Crystal; Symmetry; Case; Method; Remark; Result
HfSiO4; I41/amd; Al on Si's site, net spin 2 μB at charge +1 and 1 μB at charge 0; HSE06 + one-dimensional multiphonon theory; "the same atoms are lower as another defect; from an extrapolated curve; near or past the s-wave limit, so it only shows fast capture; such values missed their lab check badly, and real capture can be far faster"; "direct multiphonon capture cross-section at 300 K (hole capture at charge 0) 6e-17 cm²; direct multiphonon capture cross-section at 150 K (hole capture at charge 0) 5.8e-18 cm²; direct multiphonon capture cross-section at 450 K (hole capture at charge 0) 1.8e-16 cm²; direct multiphonon capture coefficient at 300 K (hole capture at charge 0) 3.7e-10 cm³/s; activation energy of the capture cross-section near 300 K (hole capture at charge 0) 0.08 eV"
monoclinic gallium oxide; -; As substitutional on O, 3-fold Ga-coordinated O site, mean distance 1.91 Å, total magnetic moment 0 μB for q = +1 and 1 μB for q = 0, metastable configuration for q = +1; r²SCAN + one-dimensional multiphonon theory with HSE06 coupling; "a lower electronic state was found; one charge is never the lowest (negative U); one vibration describes it poorly; the host also self-traps holes; such values missed their lab check badly, and real capture can be far faster"; direct multiphonon capture cross-section at 300 K (hole capture at charge 0) 3.1e-18 cm²
wurtzite gallium nitride; No. 186; Au interstitial, spin-polarized, total moment 0 μB at charge state +1 and 1 μB at charge state 0, not the lowest-energy structure but a metastable one at charge state +1; HISS + one-dimensional multiphonon theory with HSE06 coupling; "other routes probably dominate; such values missed their lab check badly, and real capture can be far faster"; direct multiphonon capture cross-section at 300 K (electron capture at charge +1) 3.9e-14 cm²
4H-silicon carbide; -; silicon–carbon divacancy, at the hexagonal Si site and the quasi-cubic C site, total magnetic moment 2 μB (charge 0) and 1 μB (charge -1), metastable state of charge -1; HSE06 + one-dimensional multiphonon theory; "the spin is unsure; other routes probably dominate; such values missed their lab check badly, and real capture can be far faster"; "direct multiphonon capture cross-section at 300 K (hole capture at charge -1) 2.4e-24 cm²; direct multiphonon capture cross-section at 150 K (hole capture at charge -1) 2e-24 cm²; direct multiphonon capture cross-section at 450 K (hole capture at charge -1) 6.6e-24 cm²; direct multiphonon capture coefficient at 300 K (hole capture at charge -1) 2.2e-17 cm³/s; activation energy of the capture cross-section near 300 K (hole capture at charge -1) 0.04 eV"
monoclinic hafnium oxide; No. 14; As substitutional on Hf, spin magnetic moments of 1 and 0 μB in charge states -4 and -5, respectively; DD-r²SCAN + one-dimensional multiphonon theory with HSE06 coupling; "it has rearranged away from the named sites; one charge is never the lowest (negative U); the repulsion is overstated; such values missed their lab check badly, and real capture can be far faster"; direct multiphonon capture cross-section at 300 K (electron capture at charge -4) 2.1e-23 cm²
bixbyite indium oxide; No. 206; native O interstitial, spin magnetic moments of 1 and 0 μB in charge states +1 and 0, respectively; DD-r²SCAN + one-dimensional multiphonon theory with HSE06 coupling; "the host also self-traps holes; from an extrapolated curve; near or past the s-wave limit, so it only shows fast capture; such values missed their lab check badly, and real capture can be far faster"; direct multiphonon capture cross-section at 300 K (hole capture at charge 0) 6.2e-15 cm²
α-germanium; -; Mn interstitial, spin magnetic moments of 5 and 4 μB in charge states +2 and +1, respectively; r²SCAN + one-dimensional multiphonon theory with HSE06 coupling; "the carrier changes its orbital on the way; other routes probably dominate; such values missed their lab check badly, and real capture can be far faster"; direct multiphonon capture cross-section at 300 K (hole capture at charge +1) 3.2e-16 cm²
monoclinic ZrO2; P21/c; vacancy of Zr, net spin 1 μB at charge -1 and 0 μB at charge -2, in a metastable form at charge -1; DD-r²SCAN + one-dimensional multiphonon theory with HSE06 coupling; "one charge is never the lowest (negative U); depends on where the coupling is taken; such values missed their lab check badly, and real capture can be far faster"; direct multiphonon capture cross-section at 300 K (electron capture at charge -1) 1.5e-24 cm²
beta-Si3N4; P63/m; S on N's site, on the N site with 3 Si neighbours at a mean 1.73 Å, net spin 0 μB at charge +1 and 1 μB at charge 0; r²SCAN + one-dimensional multiphonon theory with HSE06 coupling; "one charge is never the lowest (negative U); one vibration describes it poorly; from an extrapolated curve; near or past the s-wave limit, so it only shows fast capture; such values missed their lab check badly, and real capture can be far faster"; direct multiphonon capture cross-section at 300 K (electron capture at charge +1) 1e-13 cm²
InGaZnO4; P2/m; Se on O's site, with its cations ordered, on the O site with 1 Ga + 3 In neighbours at a mean 2.15 Å, net spin 0 μB at charge +4 and 1 μB at charge +3; HISS + one-dimensional multiphonon theory with HSE06 coupling; "it has rearranged away from the named sites; one charge is never the lowest (negative U); an unsure charge correction; from an extrapolated curve; other routes probably dominate; such values missed their lab check badly, and real capture can be far faster"; direct multiphonon capture cross-section at 300 K (electron capture at charge +4) 1.6e-15 cm²
alpha-quartz SiO2; P3221; C on O's site next to interstitial H, net spin 0 μB at charge +1 and 1 μB at charge 0; HSE06 + one-dimensional multiphonon theory; such values missed their lab check badly, and real capture can be far faster; "direct multiphonon capture cross-section at 300 K (hole capture at charge 0) 3e-17 cm²; direct multiphonon capture cross-section at 150 K (hole capture at charge 0) 3.6e-17 cm²; direct multiphonon capture cross-section at 450 K (hole capture at charge 0) 3e-17 cm²; direct multiphonon capture coefficient at 300 K (hole capture at charge 0) 1.7e-10 cm³/s; activation energy of the capture cross-section near 300 K (hole capture at charge 0) 0.00 eV"
α-alumina; -; Br substitutional on O, spin-polarized, total moment 1 μB at charge state +2 and 0 μB at charge state +1, not the lowest-energy structure but a metastable one at charge state +2; r²SCAN + one-dimensional multiphonon theory with HSE06 coupling; "one charge is never the lowest (negative U); one charge would lose its carrier to a band; such values missed their lab check badly, and real capture can be far faster"; direct multiphonon capture cross-section at 300 K (hole capture at charge +1) 1.6e-24 cm²
CuAu-I ordered InGaAs2; No. 115; vacant In site, spin magnetic moments of 1 and 2 μB in charge states 0 and -1, respectively; HSE06 + one-dimensional multiphonon theory; "a lower electronic state was found; near or past the s-wave limit, so it only shows fast capture; such values missed their lab check badly, and real capture can be far faster"; "direct multiphonon capture cross-section at 300 K (hole capture at charge -1) 1e-12 cm²; direct multiphonon capture cross-section at 150 K (hole capture at charge -1) 7.3e-13 cm²; direct multiphonon capture cross-section at 450 K (hole capture at charge -1) 9.2e-13 cm²; direct multiphonon capture coefficient at 300 K (hole capture at charge -1) 1.8e-05 cm³/s; activation energy of the capture cross-section near 300 K (hole capture at charge -1) 0.00 eV"
diamond cubic Si; Fd-3m; S on Si's site next to interstitial Ni, net spin 0 μB at charge 0 and 1 μB at charge -1, in a metastable form at charge 0; HSE06 + one-dimensional multiphonon theory; "it has rearranged away from the named sites; from an extrapolated curve; other routes probably dominate; such values missed their lab check badly, and real capture can be far faster"; "direct multiphonon capture cross-section at 300 K (electron capture at charge 0) 6.4e-18 cm²; direct multiphonon capture cross-section at 150 K (electron capture at charge 0) 6.2e-19 cm²; direct multiphonon capture cross-section at 450 K (electron capture at charge 0) 2.4e-17 cm²; direct multiphonon capture coefficient at 300 K (electron capture at charge 0) 1.3e-10 cm³/s; activation energy of the capture cross-section near 300 K (electron capture at charge 0) 0.09 eV"
wurtzite zinc oxide; No. 186; N substitutional on O, spin magnetic moments of 2 and 1 μB in charge states +3 and +2, respectively; r²SCAN + one-dimensional multiphonon theory with HSE06 coupling; "one charge is never the lowest (negative U); one charge would lose its carrier to a band; from an extrapolated curve; other routes probably dominate; such values missed their lab check badly, and real capture can be far faster"; direct multiphonon capture cross-section at 300 K (electron capture at charge +3) 7.8e-15 cm²
rutile titanium dioxide; -; Ag substitutional on Ti, spin-polarized, total moment 0 μB at charge state -1 and 1 μB at charge state -2, not the lowest-energy structure but a metastable one at charge state -2; r²SCAN + one-dimensional multiphonon theory with HSE06 coupling; "the spin is unsure; a lower electronic state was found; depends on the cell's size; the host also self-traps holes; other routes probably dominate; such values missed their lab check badly, and real capture can be far faster"; direct multiphonon capture cross-section at 300 K (hole capture at charge -2) 1.5e-17 cm²